Simulation summary

Calculations on tetragonal La₂Ni₃CuP₄ (P4̄m2, No. 115) with r2SCAN yield a free-carrier plasma energy without interband screening of 3.30 eV, a smallest eigenvalue of the unscreened plasma frequency tensor of 2.61 eV, a first (lowest) plasmon energy of 16.38 eV, a percentage of solar radiation absorbed by an opaque slab of 49 %, a visible light transmittance of a 10 nm film of 30 % and a width of the photon-energy range with hyperbolic dispersion of 0.00 eV.